Computed values

Al2InGaSe2S2 (space group Cm), 67% unlike-species pairs, Cm ordering by HSE06+D3 => energy relative to the Cm ordering with 0% unlike pairs -8.122 meV per atom